Q: What does PET-OMat-S (machine-learned potential) give for ordered VAs0.5P0.5 in Amm2?
A: The enthalpy of mixing ΔH_mix from the P63/mmc end members VP and VAs is 6.962 meV atom⁻¹.